Computed values

[DFT (r2SCAN)] Zr3Mn2In3 (P-62m): Fermi-level DOS projected onto Zr 4d orbitals (per eV per Zr atom) = 0.63, Fermi-level DOS projected onto Mn 3d orbitals (per eV per Mn atom) = 0.39, Fermi-level DOS projected onto In 5s orbitals (per eV per In atom) = 0.024, Fermi-level DOS projected onto In 5p orbitals (per eV per In atom) = 0.21
[DFT (r2SCAN)] LaCuZnP2 (P3m1): normalized first moment of the occupied Zn 3d projected density of states about the VBM = -7.74 eV, P 3p electron count per atom (filled states) = 4.2, normalized first moment of the occupied P 3p projected density of states about the VBM = -3.24 eV